clean Ru(0001), band of the symmetric Ru-C stretch of CH3 bonded to three Ru (3 modes per cell) at the reacting site after the step AlMe2* → AlMe* + Me* (earlier: AlMe3 monomer dissociates at its bond to Me), in-plane cell area of 1.0 nm² / r2SCAN+rVV10 (remark: such values missed their lab check in r2SCAN+rVV10; one Me had left the Al atom beforehand, which the equation doesn't show; the product may have lower forms) / intensity-weighted harmonic frequency ΣI_iω_i/ΣI_i: 378 cm-1 / ν̃_harm with H replaced by ²H: 352 cm-1
amorphous SiO2 with 4.1 OH/nm², band of the symmetric C-H stretch of CH3 bonded to N (2 modes per cell) at the reacting site before the step O-H* + (O)2Hf(C5H5)(NMe2)* → (O)3Hf(C5H5)* + HNMe2 (earlier: HfCp(NMe2)3 binds at O-H and loses NMe2 as HNMe2, then the grafted group loses NMe2 as HNMe2 to another O-H), in-plane cell area of 1.5 nm² / r2SCAN+rVV10 (remark: such values missed their lab check in r2SCAN+rVV10; one small patch, and a learned potential made the glass) / intensity-weighted harmonic frequency ΣI_iω_i/ΣI_i: 2955 cm-1 / Morse estimate of the anharmonic vibrational wave number: 2823 cm-1 / ν̃_harm with H replaced by ²H: 2122 cm-1
amorphous InGaZnO4 with 6.9 OH/nm², band of the O-H stretch of hydrogen-bonded OH bonded to Ga and In (the higher in wavenumber of 2 such; one mode per cell) at the reacting site before the step O-H* + O-SiH2(NEt2)* → (O)2SiH2* + HNEt2 (earlier: SiH2(NEt2)2 binds at O-H and loses NEt2 as HNEt2), in-plane cell area of 1.2 nm² / r2SCAN+rVV10 (remark: such values missed their lab check in r2SCAN+rVV10; one small patch, and a learned potential made the glass) / harmonic wavenumber: 3412 cm-1 / ν̃_harm with H replaced by ²H: 2489 cm-1
2H-MoS2 (P63/mmc), F on S's site next to O on S's site, 2H polytype, at the measured lattice, charge 0, Cs symmetry, local vibrational mode: the highest of 4 / GGA-PBEsol / harmonic wavenumber: 526 cm-1